Computed values

Crystal	Symmetry	Case	Theory	Remark	Surface energy [J/m2]
trigonal PdAu3In3Sn3	P3m1	(11-20) slab, 6.7 Å film	r²SCAN	-	0.7
monoclinic Au2SnBi2	P21/m	(010) slab, 4.3 Å film	SevenNet-l3i5 (machine-learned potential)	-	0.2
tetragonal Co4Pt5Zn	P4/mmm	(110) slab, 7.6 Å film	WC	doubtful: it includes the strain energy of another functional's geometry	2.6
rhombohedral Mn3Fe3Co	R3m	(11-20) slab, 6.1 Å film	GGA-PBEsol	not the ground state; doubtful	3.2
orthorhombic BiSb3Te6	Imm2	(100) slab, 6.5 Å film	r²SCAN	-	0.2
orthorhombic Ca2CdAsSb	Cmc21	(100) slab, 8.8 Å film	HSEsol	doubtful: it includes the strain energy of another functional's geometry	0.8
monoclinic Ba3Ag2Sn2	C2/m	(001) slab, 7.8 Å film	GGA-PBEsol	-	0.6
hexagonal Zr4AsN2S	P-6m2	(11-20) slab, 8.4 Å film	HSE	doubtful: it includes the strain energy of another functional's geometry	1.8
tetragonal Mg2Rh3In	P4/mmm	(110) slab, 8.9 Å film	rev-vdW-DF2	doubtful: it includes the strain energy of another functional's geometry	1.7
triclinic CsInBr3	P-1	(001) slab, 8.7 Å film	SevenNet-l3i5 (machine-learned potential)	-	0.0
orthorhombic ZrIrP	Pnma	(100) slab, 6.5 Å film	GGA-PBEsol	-	2.6
tetragonal FePd3	I4/mmm	(100) slab, 5.8 Å film	MEAM (force field)	-	2.0
monoclinic Ba2HgO2Br2	C2/m	(010) slab, 4.2 Å film	MACE-MPA-0+D3(BJ) (machine-learned potential)	-	0.5
monoclinic Ba2CoN2	C2/m	(010) slab, 5.6 Å film	GGA-PBEsol	-	0.5
tetragonal MoCo2Ni	I-4m2	(100) slab, 5.3 Å film	EAM (force field)	-	2.0
monoclinic Mg2CdTe3	Cc	(010) slab, 20.5 Å film	r²SCAN	-	0.3
monoclinic Sr2Sn3O8	C2/m	(110) slab, 11.1 Å film	HSE	-	1.0
orthorhombic KSrBr3	Cmcm	(110) slab, 12.6 Å film	SevenNet-l3i5 (machine-learned potential)	-	0.2
hexagonal InVSe2	P-6m2	(11-20) slab, 4.9 Å film	GGA-PBEsol	-	0.9
tetragonal La2Rh2In	P4/mbm	(100) slab, 3.8 Å film	r²SCAN+SOC	-	1.0
monoclinic CsAlSe2	C2/c	(001) slab, 5.5 Å film	MACE-MPA-0 (machine-learned potential)	-	0.4
rhombohedral RuNi2Cu2	R-3m	(10-11) slab, 8.8 Å film	rev-vdW-DF2	doubtful: it includes the strain energy of another functional's geometry	2.4
MgHf3N	Cmcm	(110) surface, 12.5 Å film	GGA-PBEsol	-	2.3
monoclinic Ba3Pd2Ge4	C2/m	(110) slab, 15.9 Å film	GGA-PBEsol	-	0.8
monoclinic AgMnO4	P21/c	(010) slab, 4.2 Å film	r²SCAN+rVV10	doubtful: it includes the strain energy of another functional's geometry	0.4
trigonal Ir2Rh	P-3m1	(10-10) slab, 9.3 Å film	HSE	doubtful: it includes the strain energy of another functional's geometry	3.1
tetragonal LiSr2RuO6	I4/m	(100) slab, 8.2 Å film	r²SCAN	doubtful: the cells may differ in a second way, such as a distortion that only some of them made, so their differences needn't come from the stated change	0.9
tetragonal Y5RhPd4	P4/mmm	(110) slab, 7.3 Å film	r²SCAN	-	1.2
FePtNi2	I-4m2	(100) surface, 7.3 Å film	GGA-PBEsol	-	2.6
PbSe2	I4/mcm	(100) surface, 9.6 Å film	GGA-PBEsol	-	0.4
monoclinic Pb3S2Se	P21/m	(010) slab, 8.4 Å film	WC	doubtful: it includes the strain energy of another functional's geometry	0.4
UHg2	P6/mmm	(10-10) surface, 8.8 Å film	LDA	-	1.3